Calculated properties

Crystal	Symmetry	System	Method	Lattice thermal conductivity (a) [W/(m K)]	Lattice thermal conductivity (b) [W/(m K)]	Lattice thermal conductivity (c) [W/(m K)]
La₃AlCrSe₇	P1	for T = 300 K	r2SCAN+rVV10	0.76	0.58	0.59
Sm₃CuSiS₇	P6₃	for T = 600 K	r2SCAN	1.2	1.2	1.6